Calculated properties

Within r2SCAN on r2SCAN+rVV10 geometries, the adsorbed product of the step OH* + NH3 → NH2* + H2O on hydroxyl-terminated beta-Ga$_{2}$O$_{3}$ (010) surface carrying 5.8 OH/nm² at terminal sites and 5.8 OH/nm² at bridging sites (adsorbate coverage of 0.73 per nm²) (remark: the product may have lower forms) is found to have an adsorbate-induced VL shift vs. the surface before adsorption of -0.04 eV.
Within r2SCAN on r2SCAN+rVV10 geometries, the adsorbed product of the step Ti(OiPr)4 → Ti(OiPr)3* + OiPr* on bare monoclinic HfO2(-111) (coverage 0.76 per nm²) (remark: the product may have lower forms) is found to have an adsorbate-induced VL shift vs. the surface before adsorption of -1.05 eV.
The adsorbed product of the step O-H* + ZrCl4 → O-ZrCl3* + HCl on hydroxylated wurtzite ZnO(10-10) (OH_t 3.0 nm⁻², OH_br 3.0 nm⁻², H$_{2}$O 3.0 nm⁻²) (adsorbate coverage of 0.75 per nm²) was studied in r2SCAN on r2SCAN+rVV10 geometries (remark: the product may have lower forms), where its adsorbate-induced VL shift vs. the surface before adsorption equals 1.13 eV.
Within r2SCAN on r2SCAN+rVV10 geometries, intact adsorbed SiPh(OMe)3 on dried a-SiO$_{2}$ slab with a free OH coverage of 1.4 nm⁻² and strained Si exposed at the surface (adsorbate coverage of 0.69 per nm²) (remark: one small patch, and a learned potential made the glass; the surface is metastable, as it has a lower form; at best metastable, as a reacted form is lower) is found to have an adsorbate-induced VL shift vs. the surface before adsorption of -1.06 eV.
Reacted SiHCl3 (split into Cl2HSi (on O) and Cl (on In)) on bare bixbyite In2O3(111) (coverage 0.56 per nm²) was studied in r2SCAN on r2SCAN+rVV10 geometries (remark: other products may be lower), where its adsorbate-induced VL shift vs. the surface before adsorption equals 0.03 eV.
Reacted AlEt3 (split into C4H10AlF (with F from the slab, on F) and C2H5 (on Si)) on fluorine-passivated Si(100)-2×1 surface with a single F on every dimer atom (adsorbate coverage of 0.85 per nm²) was studied in r2SCAN on r2SCAN+rVV10 geometries (remark: other products may be lower), where its adsorbate-induced VL shift vs. the surface before adsorption equals -0.72 eV.
Intact adsorbed pyridine on clean GaN(10-10) surface (adsorbate coverage of 1.01 per nm²) was studied in r2SCAN on r2SCAN+rVV10 geometries, where its adsorbate-induced VL shift vs. the surface before adsorption equals -1.63 eV.